First-principles data

* Ti2Pt3 (space group Cmcm), +0.8% uniaxial strain along [001]: MEAM (force field) volume 15.6 Å³/atom
* SrAlB2O6 (space group No. 148), pressurized to 6 GPa: LDA volume 9.8 Å³/atom
* LuScMn4C4 (space group F222), +1.2% biaxial strain in the (001) plane: r2SCAN volume 10.9 Å³/atom
* chalcopyrite-type zinc tin antimonide, -1% biaxial strain parallel to (110): HSE06 volume 31.3 Å³/atom